TiSi2 in #63, nickel dopant on a silicon site (NiSi), Wyckoff 4c site of Si, shortest interatomic distance 2.38 Å (to Si)
functional: RPBE
remark: not checked against measurements
relative formation energy of Ni (most stable site = 0) under extreme Ti-rich conditions, at which a native defect forms at no energy cost: 0.43 eV
relative formation energy of Ni (most stable site = 0) under extreme Si-rich conditions, at which a native defect forms at no energy cost: 0.69 eV
formation energy above that of the most favorable Ni site, for chemical potentials at the middle of their allowed range: 0.43 eV